We ran r2SCAN meta-GGA on the (411) face of TiO2 (space group I-42d) (remark: perhaps lowered by a distortion) and found that its surface energy is 0.9 J/m². Experimentally, TiO2 (rutile, P42/mnm) has a mean surface energy of 2.2 J/m² (calorimetry). We ran r2SCAN meta-GGA on the (332) face of Sc4C3 (space group I-43d) (remark: may be polar) and found that its surface energy is 2.1 J/m². We ran r2SCAN meta-GGA on the (310) face of MnFe8 (space group I4/mmm) and found that its surface energy is 2.4 J/m². When the (110) face of Sc3ZrIr4BiSb3 (space group P-43m) is calculated with r2SCAN meta-GGA, the surface energy is 1.4 J/m². We ran r2SCAN+U on the (001) face of NiFe2O4 (space group Imma) (remark: may be polar) and found that its surface energy is 1.3 J/m². When the (32-51) face of TiMo6Mn (space group R-3m) is calculated with DFT (PBEsol), the surface energy is 3.2 J/m². We ran r2SCAN meta-GGA on the (013) surface of CsK2NaGe2Si2 (space group Pnma) and found that its surface energy is 0.3 J/m². We ran r2SCAN+rVV10 on the (10-12) face of Sc2Zr3S5 (space group P-6m2) and found that its surface energy is 1.7 J/m². We ran r2SCAN meta-GGA on the (100) face of Ba2SrIrO6 (space group C2/m) and found that its surface energy is 1.0 J/m². We ran r2SCAN meta-GGA on the (110) face of Mn3Ir2Al (space group Fd-3m) and found that its surface energy is 1.8 J/m². When the (21-31) face of Ni8Be3AlSi4 (space group R3) (non-spin-polarized) is calculated with r2SCAN meta-GGA, the surface energy is 2.3 J/m². When the (150) face of SnSiSe3 (space group Cc) is calculated with r2SCAN+rVV10, the surface energy is 0.2 J/m².